First-principles data

Task: estimate the r²SCAN result for Hf₂ZrCo₂ (#127).
Answer: D(EF) with spin-orbit interaction 1.11 per eV per atom and cohesive energy per atom with spin-orbit coupling (SOC) 5.54 eV per atom

Q: What does r2SCAN+U give for AgNiRuF₆ (#163)?
A: The average QTAIM charge of Ag is 0.86 e, the average QTAIM charge of Ni is 1.49 e, the average QTAIM charge of Ru is 1.79 e and the average QTAIM charge of F is -0.69 e.

Task: estimate the r²SCAN result for Ba2Al2Ge3 (C2/m).
Answer: unscreened plasma energy of the conduction electrons 1.87 eV, minimum principal-axis bare plasma energy ħω_p,min 1.07 eV, first (lowest) plasmon energy 11.52 eV, αs (opaque sample) 59 %, luminous transmittance of a 10 nm thick film 32 % and spectral width of the indefinite-permittivity range 0.03 eV

Task: estimate the r²SCAN result for Tl₂Zn(H₂P₂O₇)₂·2H₂O (#2).
Answer: 24 component of the elastic stiffness tensor in Voigt notation 3.1 GPa, 25 component of the elastic stiffness tensor in Voigt notation 2.2 GPa, 26 component of the elastic stiffness tensor in Voigt notation -2.0 GPa, 34 component of the elastic stiffness tensor in Voigt notation 5.3 GPa, 35 component of the elastic stiffness tensor in Voigt notation 3.6 GPa and 36 component of the elastic stiffness tensor in Voigt notation 0.2 GPa